Computed values

compound & system & method & remark & result \\
\hline
homogeneous gas-phase protolytic reaction between Ga(CH$_3$)F$_2$ and HF producing GaF$_3$ and CH$_4$ & - & ωB97X-D3(BJ) & - & entropy of the singlet transition state relative to the separated reactants at 298 K and 1 bar -146.2 J/(mol K); ΔE$_{ZPE}$ (singlet TS minus separated reactants) -1.8 kJ/mol \\
abstraction reaction O + Co(acac)2 → OH + Co(CH$_3$C(O)CHC(CH$_2$)O)(acac) (gas phase) & acac: acetylacetonate & ωB97X-D3(BJ) & - & S(TS) − ΣS(separated reactants) at 298 K and 1 bar, quartet path -155.8 J/(mol K); zero-point energy correction to the enthalpy of activation relative to separated reactants, quartet pathway -7.0 kJ/mol \\
homogeneous gas-phase protolytic reaction between Al(CH$_3$)$_2$(OH) and H$_2$O producing Al(CH$_3$)(OH)$_2$ and CH$_4$ & - & ωB97X-D3(BJ) & - & entropy of the singlet transition state relative to the separated reactants at 298 K and 1 bar -154.3 J/(mol K); ΔE$_{ZPE}$ (singlet TS minus separated reactants) 0.2 kJ/mol \\
vapor-phase conversion of BBr$_2$CH$_3$ and Al(CH$_3$)$_3$ into BBr(CH$_3$)$_2$ and Al(CH$_3$)$_2$Br by exchange of ligands & - & ωB97X-D3(BJ) & - & entropy of the singlet transition state relative to the separated reactants at 298 K and 1 bar -190.4 J/(mol K); ΔE$_{ZPE}$ (singlet TS minus separated reactants) 7.2 kJ/mol \\
the gas-phase silylation MoH2(EtCp)2 + SiH4 → MoH2(EtCp)(SiH3) + EtCpH & EtCpH: 1-ethylcyclopentadiene & ωB97X-D3(BJ) & - & entropy of the singlet transition state relative to the separated reactants at 298 K and 1 bar -146.3 J/(mol K); ΔE$_{ZPE}$ (singlet TS minus separated reactants) 1.5 kJ/mol \\
gas-phase abstraction Rh(MeCp)(chd) + Br → Rh(cyclo[C(CH2)CHCHCHCH])(chd) + HBr & chd: 1,3-cyclohexadiene & ωB97X-D3(BJ) & - & entropy of the doublet transition state relative to the separated reactants at 298 K and 1 bar -134.3 J/(mol K); ZPVE term in the enthalpy barrier for the doublet channel with respect to infinitely separated reactants -16.9 kJ/mol \\
gas-phase protolysis Si(CH$_3$)$_3$(N(CH$_3$)$_2$) + HBr → SiBr(CH$_3$)$_2$(N(CH$_3$)$_2$) + CH$_4$ & - & ωB97X-D3(BJ) & - & entropy of the singlet transition state relative to the separated reactants at 298 K and 1 bar -159.0 J/(mol K); ΔE$_{ZPE}$ (singlet TS minus separated reactants) 8.6 kJ/mol \\
gas-phase ligand exchange Sb(N(CH$_3$)$_2$)3 + BH$_3$ → SbH(N(CH$_3$)$_2$)2 + BH$_2$N(CH$_3$)$_2$ & - & ωB97X-D3(BJ) & - & entropy of the singlet transition state relative to the separated reactants at 298 K and 1 bar -159.2 J/(mol K); ΔE$_{ZPE}$ (singlet TS minus separated reactants) 13.2 kJ/mol \\
the gas-phase abstraction Ru(acac)3 + H → Ru(CH3C(O)CHC(CH2)O)(acac)2 + H2 & acac: acetylacetonate & ωB97X-D3(BJ) & - & entropy change from separated reactants to the triplet-path TS at 298 K and 1 bar -96.2 J/(mol K); ZPE correction to ΔH‡ (triplet surface, relative to separated reactants) -7.5 kJ/mol \\
the gas-phase protolysis Ir(MeCp)(chd) + HBr → Ir(chd)Br + MeCpH & MeCpH: 1-methylcyclopentadiene, chd: 1,3-cyclohexadiene & ωB97X-D3(BJ) & - & entropy of the singlet transition state relative to the separated reactants at 298 K and 1 bar -149.7 J/(mol K); ΔE$_{ZPE}$ (singlet TS minus separated reactants) 9.0 kJ/mol \\
gas-phase abstraction Cu(P(CH3)3)(acac) + OH → Cu(CH3C(O)CHC(CH2)O)(P(CH3)3) + H2O & acac: acetylacetonate & ωB97X-D3(BJ) & - & entropy of the doublet transition state relative to the separated reactants at 298 K and 1 bar -141.1 J/(mol K); ZPVE term in the enthalpy barrier for the doublet channel with respect to infinitely separated reactants -4.8 kJ/mol \\
the gas-phase ligand exchange Ni(acac)2 + SiH(CH3)3 → NiH(acac) + Si(CH3)3(OC(CH3)(CHC(CH3)(O))) & acac: acetylacetonate & ωB97X-D3(BJ) & a ground state's spin is unsure & entropy change from separated reactants to the triplet-path TS at 298 K and 1 bar -195.7 J/(mol K); ZPE correction to ΔH‡ (triplet surface, relative to separated reactants) 3.6 kJ/mol \\